PBEsol on HSE06 geometries run on zincite (zinc monoxide), Vac_Zn center, charge 0, spin 1, about Cs symmetry, nucleus: Zn with 4 O at 1.94 to 2.00 Å, 2.0 Å from the atom with the most spin, mean of 2 alike, the higher in isotropic coupling's size of 2 such (remark: the isotropic part lacks core polarization) finished: isotropic ⁶⁷Zn hyperfine coupling a = -7.61 MHz, axial ⁶⁷Zn hyperfine coupling b (A∥ = a + 2b) = -1.04 MHz
DD-PBE0 on HSE06 geometries run on monoclinic indium gallium zinc oxide (InGaZnO4) [P2/m], S_O center, Ga and Zn ordered in rows, charge +1, spin 1/2, on the O site with 2 Ga and 2 Zn at a mean 2.03 Å, about Cs symmetry, nucleus: Zn with 4 O at 1.91 to 2.02 Å and 1 S at 2.46 Å, 2.46 Å from the atom with the most spin (remark: this charge is never the stable one; the isotropic part lacks core polarization) finished: isotropic ⁶⁷Zn hyperfine coupling a = -32.6 MHz, axial ⁶⁷Zn hyperfine coupling b (A∥ = a + 2b) = 5.68 MHz